Simulation summary

cubic rhodium aluminide (RhAl) (Pm-3m, cubic), solute Ag atoms, rich limits set by the pure elements or spontaneous vacancies, ignoring other compounds; DFT (r2SCAN) (remark: this method missed its lab check); equilibrium activation energy Q for diffusion via Al vacancies in the Rh-rich limit, measured from its lowest-energy site 2.70 eV; activation energy for Al-vacancy-mediated diffusion at equilibrium under Al-rich conditions, referenced to the most stable site 5.56 eV
AuAl2 (Fm-3m), dissolved Ga, rich limits set by the pure elements or spontaneous vacancies, ignoring other compounds; PBEsol on r2SCAN geometries (remark: the same calculation in r2SCAN missed its lab check); equilibrium activation energy Q for diffusion via Al vacancies in the Au-rich limit, measured from its lowest-energy site 2.13 eV; activation energy for Al-vacancy-mediated diffusion at equilibrium under Al-rich conditions, referenced to the most stable site 3.09 eV
cubic ruthenium aluminide (RuAl) (Pm-3m, cubic), solute Rh atoms, rich limits set by the pure elements or spontaneous vacancies, ignoring other compounds; optB86b-vdW on r2SCAN geometries (remark: the same calculation in r2SCAN missed its lab check; this route is in doubt); equilibrium activation energy Q for diffusion via Al vacancies in the Ru-rich limit, measured from its lowest-energy site 7.24 eV; activation energy for Al-vacancy-mediated diffusion at equilibrium under Al-rich conditions, referenced to the most stable site 11.01 eV
cubic scandium trialuminide (Al₃Sc) (Pm-3m, cubic), solute Ca atoms, rich limits set by the pure elements or spontaneous vacancies, ignoring other compounds; DFT (r2SCAN) (remark: this method missed its lab check); activation energy for Al-vacancy-mediated diffusion at equilibrium under Al-rich conditions, referenced to the most stable site 5.12 eV; equilibrium activation energy Q for diffusion via Al vacancies in the Sc-rich limit, measured from its lowest-energy site 1.86 eV
tetragonal copper dialuminide (CuAl₂) (I4/mcm, tetragonal), solute Ca atoms, rich limits set by the pure elements or spontaneous vacancies, ignoring other compounds; RPBE on r2SCAN geometries (remark: the same calculation in r2SCAN missed its lab check; this route is in doubt); equilibrium activation energy Q for diffusion via Al vacancies in the Cu-rich limit, measured from its lowest-energy site 1.51 eV; activation energy for Al-vacancy-mediated diffusion at equilibrium under Al-rich conditions, referenced to the most stable site 1.74 eV